Computed values

When a sheet of vulcanite (CuTe) [Pmmn] (4 layers) is calculated with revPBE+D3(BJ), the theoretical band gap is 0.00 eV. When a (11-20)-oriented Al3PAs2 surface [P3m1, no. 156] (4.0 Å thick) is calculated with r²SCAN, the electron affinity χ is 3.68 eV.